DFT results

We ran HSE on Mg on Hf's site next to a vacancy of O in HfO2 (Pca21) (remark: the host may rearrange around Mg_Hf–v_O(+2); the host may rearrange around Mg_Hf(+1)) and found that its pairing energy (positive = bound) for Fermi level at the host's own trapped hole's level is 1.13 eV.
We ran r2SCAN+rVV10 on a (1 0 0)-oriented surface of lecontite (NH4NaSO4·2H2O) (top layer O (out of NaO), then a half-occupied layer of H, Na (out of NaO), O, NH3SO, H2O3, 2 H, 2 H, H2O3, NH3SO, O, NaO, 2 H, NaO and O) and found that its filled surface-state level above E_v is 0.76 eV and its tensile surface stress τ averaged over in-plane directions is 0.1 N/m.